First-principles data

1. CsMgMnBi2 in P42/mmc, transition: Curie: r2SCAN linear response T$_C$^MFA (linear response) 691 K, θ$_{CW}$ (linear response) 691 K, width of the magnon spectrum calculated by linear response 142 meV